Computed values

reaction Al(dmap)Cl* → AlCl* + dmap* on Al/Cu-terminated η2-CuAl(001) (axes b < c < a), dmap: 1-dimethylamino-2-propoxide; harmonic transition-state theory on r2SCAN+rVV10//rev-vdW-DF2 (remark: the same calculation in rev-vdW-DF2 missed its lab check on barriers; DFT didn't follow the whole path); lg(k_fwd/s⁻¹) at 200 °C -3.3; lg(k_fwd/s⁻¹) at 300 °C -0.5; lg(k_fwd/s⁻¹) at 400 °C 1.6; lg(k_rev/s⁻¹) at 300 °C, site-normalised, unit coverages 6.0
pristine MgO(100), ordered monolayer of the sulfonic acid C6H6O3S (R-SO3H → RSO3* + H*, R = phenyl, H* on a surface anion), packing density 3.25 molecules/nm², 2 per supercell; r2SCAN+rVV10 on rev-vdW-DF2 geometries (remark: not checked against measurements); monolayer formation energy per molecule from the uncoated substrate and the vapor (negative values favorable) -2.55 eV
Mo(CH2CHCHCH2)3* → Mo(CH2CHCHCH2)2(CH2CHCCH2)* + H* on Mo(110) precovered with 9.1 CO/nm², lateral cell area: 1.75 nm²; optB88-vdW//rev-vdW-DF2 (remark: the same calculation in rev-vdW-DF2 missed its lab check on clean surfaces' barriers; any barrier to entering the layer is left out); TS energy vs. gas-phase reactant 0.21 eV
O-vacancy complex with 2 N in place of 2 neighboring O, near the interface between amorphous HfO2 and the amorphous SiO2 beneath it, a-HfO2 side of interface 1, d = 0.3 Å; HSE06 (remark: one site in one model; shallow levels aren't counted; involves a charge at which two N have bonded as N2 or its anion; the defect moves or rebonds away from this site; includes a wider rearrangement of the stack); stable charge state at the VBM of amorphous HfO2 6 e; q at E_F = E_CBM of amorphous HfO2 -2 e
NbAl3 intermetallic in I4/mmm, P hopping between interstitial positions, easiest diffusion direction, lying in (001); r2SCAN + harmonic transition-state theory (remark: not checked against measurements; most of the impurity would be trapped at vacancies, so a measured diffusivity would be lower); log10 diffusivity (m²/s, T = 100 °C) -16.0; log10 diffusivity (m²/s, T = 400 °C) -11.8; log10 diffusivity (m²/s, T = 800 °C) -9.8; diffusion E_a (local Arrhenius slope, 400 °C) 0.72 eV; log10 D_0 (D_0 in m²/s, T = 400 °C) -6.4
amorphous Ga-Zn oxide (Ga:Zn = 1:5), Zn atom (bonded to 4 O at 1.92 to 2.06 Å), defect-free, quenched sample 4; r2SCAN with semicore states (remark: such values missed their lab check; a learned potential made the glass); nuclear quadrupole coupling constant C_Q of ⁶⁷Zn -13.4 MHz
a-Si:H with C_H = 10 at.% (simulation cell: H12Si108), reaction Si-H + CH3OH → Si-OCH3 + H2 of one molecule with one Si-H bond, for a typical Si–H bond of 1.5 Å, d(Si–H) = 1.50 Å and d(Si–Si) = 2.33, 2.35, 2.48 Å at the attacked Si, departing H coordinated to 1 Si; PBE0-D3(BJ) on r2SCAN+rVV10 geometries (remark: barely checked against measurements; a learned potential made the glass; other bonds change too; some cells of the glass have a lower form; probably about 0.2 eV too low, to judge by coupled cluster on molecules; the highest of 2 saddles); E_TS (vs. free gas + empty glass) 2.09 eV
m-HfO2, (Nb_Hf + H_i) complex, net spin moment: 1 μB for charge +1, 0 μB for charge 0, metastable defect configuration for charge +1; DD-r2SCAN; E(1+/0) - E_VBM 4.02 eV; donor ionization energy (1+/0) 2.56 eV
bare α-Al2O3 (0001) substrate, F atom (bonded to S; F-S 1.54 Å) of intact adsorbed SF4, surface coverage 0.73 nm⁻²; HSE06 ΔSCF on r2SCAN+rVV10 geometries (remark: not checked against measurements; partly dissociated, with a bond stretched by over 18%; at best metastable, as a reacted form is lower; less sure, as electrons probably drifted into a level that the hole pulls down); E_B(F 1s) − E_B(F 1s of gaseous SF4, site bonded to S at 1.56 Å) -1.09 eV
tetragonal (P42/nmc) Hf0.5Zr0.5O2 with Mg on 3.12% of the cation sites, compensating vacancies on 1.56% of the O sites and uncompensated vacancies on 1.56% of the O sites, stress-free, one quasi-random Zr16Hf15MgO62 cell; r2SCAN+rVV10 (remark: the atoms moved further after the cell was relaxed, which leaves some stress); calculated density 8.069 g/cc
monoclinic ZrO2 in P21/c, C on O's site next to La on Zr's site, charge 0, spin 1/2, on the O site with 4 Zr at a mean 2.21 Å, about C1 symmetry, nucleus: Zr with 6 O at 2.03 to 2.22 Å and 1 C at 2.54 Å, 2.54 Å from the atom with the most spin; HSE06 (remark: the isotropic part lacks core polarization); b(⁹¹Zr) (axial hf coupling, A∥ = a + 2b) -12.0 MHz
amorphous 2:3:1 indium-gallium-zinc oxide, O atom (bonded to 1 In and 2 Ga; 2.67 Å from the defect) at an O vacancy (charge 0; the missing O was bonded to 2 In and 1 Ga; nearest metals Ga at 1.5 Å, In at 1.7 Å, In at 2.5 Å, Ga at 2.8 Å and Zn at 3.1 Å); LAK on r2SCAN geometries (remark: such values missed their lab check; a learned potential made the glass); ¹⁷O quadrupole coupling C_Q (eQV_zz/h) 5.18 MHz
indium zinc oxide (amorphous, 1 In per 1 Zn), In atom (bonded to 5 O; to 4 O without the defect; 2.60 Å from the defect) at interstitial H (charge +1; as a hydroxyl; nearest metals Zn at 2.5 Å, In at 2.6 Å, In at 2.6 Å, In at 2.7 Å and In at 3.1 Å); r²SCAN (remark: such values missed their lab check, which had only other elements; a learned potential made the glass; includes a lasting rearrangement of the glass); ¹¹⁵In NMR quadrupolar coupling parameter C_Q 199 MHz; η_Q 0.73
tetragonal PbZr0.5Ti0.5O3(001) thin film (space group P4mm) with palladium (001) top and bottom electrodes shorted together, 16 cation planes thick, ending in (Zr,Ti)O2 below and PbO above, ordered alloy, fcc Pd strained to fit the film, single domain, polarized toward the top interface; r2SCAN+rVV10 (remark: the same calculation in HSE06 missed its lab check; sensitive to the k-mesh; sensitive to spin); conduction-band offset from the electrode Fermi level (P away from the interface) 1.82 eV; electron barrier Φ_e at the interface with positive bound polarization charge 2.03 eV; φ_Bp at the interface where P points from the electrode into the film 0.98 eV; p-type Schottky barrier with polarisation pointing towards the interface 0.77 eV
rutile SnO2 in P42/mnm, Al on Sn's site next to F on O's site, charge +1, spin 1/2, about Cs symmetry, nucleus: O with 1 Al at 1.93 Å and 2 Sn at 2.09 to 2.11 Å, 2.66 Å from the atom with the most spin, mean of 2 alike; r2SCAN on HSE06 geometries; ¹⁷O C_Q 4.97 MHz; atomic spin population (Voronoi partitioning) 0.082 electrons
indium gallium oxide (amorphous, 2 In per 1 Ga), O atom (bonded to 2 In and 2 Ga; 3.61 Å from the defect) at interstitial H (charge -1; as H on metal; nearest metals In at 1.9 Å, In at 2.0 Å, In at 2.3 Å, Ga at 3.2 Å and In at 3.3 Å); HSE06 on r2SCAN geometries (remark: such values missed their lab check; a learned potential made the glass; usually not the lowest form at this charge); ¹⁷O quadrupole coupling C_Q (eQV_zz/h) 3.10 MHz